DFT results

Within r²SCAN+rVV10, a surface Rh atom (bonded to 9 Rh, and to Ru of the adsorbate; level with the adsorbate-free surface's top heavy atom; one of 3 alike) beside intact adsorbed RuCp2 on clean (111) surface of rhodium (θ = 1.01 nm⁻²) (remark: partly dissociated, with a bond stretched by over 18%; at best metastable, as a reacted form is lower) is found to have a d_min(Rh–Rh) of 2.60 Å, a d_max(Rh–Rh) of 2.86 Å and a length of the Rh-Ru bond to the adsorbed species of 2.44 Å.